{"formula": "K2Li4AsSb", "sg": "Pmm2, No. 25", "xc": "PET-MAD-S 1.6 (machine-learned potential)", "K0 [GPa]": 21}
{"formula": "GaAl3As2Sb2", "sg": "P3m1, No. 156", "case": "shear strain of +3.38% between the [0001] and [11-20] directions", "xc": "HSE06 hybrid DFT", "calculated electronic band gap [eV]": 0.4}
{"formula": "Pt2SSe2Te", "sg": "P3m1, No. 156", "xc": "rVV10", "lowest q = 0 optical phonon frequency ν_opt (minus sign if imaginary) [cm^-1]": 23.43}
{"formula": "BaAs2P", "sg": "C2/m, No. 12", "xc": "HSE06 hybrid DFT", "calculated electronic band gap [eV]": 1.0}
{"formula": "TiRh2In", "sg": "Fm-3m, No. 225", "xc": "HSE06 hybrid DFT", "average volume per atom [Å³/atom]": 15}
{"formula": "ZrNiCuSi2", "sg": "I-4m2", "case": "+2.4% uniaxial strain along [100]", "xc": "r2SCAN+rVV10", "electronic density of states near the Fermi level (within about 0.2 eV) [states/eV per atom]": 0.264}
{"formula": "Cs2CuAuBr6", "sg": "I4/mmm, No. 139", "case": "cell parameters taken from Cs2CuAuI6", "xc": "HSE06 hybrid DFT", "calculated electronic band gap [eV]": 1.8}
{"formula": "SrCaAuAl", "sg": "Amm2, No. 38", "xc": "DFT (PBEsol)", "remark": "without LO-TO splitting", "top zone-centre optical mode [cm^-1]": 261}
{"formula": "stibnite Sb2S3", "sg": "Pnma, No. 62", "case": "+1.5% (001) biaxial strain", "xc": "r2SCAN50", "calculated direct band gap [eV]": 3.888, "observed": "unstrained Sb2S3 (Pnma): smallest direct gap 1.72 eV (single crystal, direct, optical absorption)"}
{"formula": "Ti5Pd", "sg": "Cmmm, No. 65", "xc": "HSE06 hybrid DFT", "remark": "without LO-TO splitting", "top zone-centre optical mode [cm^-1]": 289}
{"formula": "KNa2Au3SbAs", "sg": "R3m", "xc": "DFT (PBEsol)", "average volume per atom [Å³/atom]": 25}
{"formula": "TiIrPt", "sg": "P6_3/mmc, No. 194", "xc": "DFT (PBEsol)", "K0 [GPa]": 266}
{"formula": "CaSnTe2", "sg": "R-3m, No. 166", "case": "cell parameters taken from SrSnTe2", "xc": "DD-r2SCANH", "calculated electronic band gap [eV]": 1.7}
{"formula": "MgScIrCu", "sg": "F-43m, No. 216", "xc": "r2SCAN meta-GGA", "electronic density of states near the Fermi level (within about 0.2 eV) [states/eV per atom]": 0.507, "average band velocity magnitude at EF [10⁵ m/s]": 5.331, "G_VRH [GPa]": 43.37, "VRH Young's modulus [GPa]": 116.6, "C11 [GPa]": 155.1, "C12 [GPa]": 109.7}
{"formula": "In5Al2P7", "sg": "R3m, No. 160", "xc": "HSE06 hybrid DFT", "electron effective mass [mₑ]": 0.12}
{"formula": "Ti3Si", "sg": "Pm-3n, No. 223", "xc": "PET-OMat-S (machine-learned potential)", "average volume per atom [Å³/atom]": 16}